First-principles data

crystal, symmetry, functional, hole mass (harmonic mean over directions) [m_e], shear modulus (Hill average) [GPa], Young's modulus (Hill average) [GPa], elastic constant C11 [GPa], elastic constant C12 [GPa]
trigonal Na₃Cl₂I, "P3̄m1, trigonal", GGA-PBE, 0.784, 11.57, 29.15, 35.45, 12.81